DFT results

MeSH adsorbed on bare Cu(111), molecular adsorbate, areal density 1.14 nm⁻²; RPBE; minimum S-Cu distance between adsorbate S and surface Cu: 2.47 Å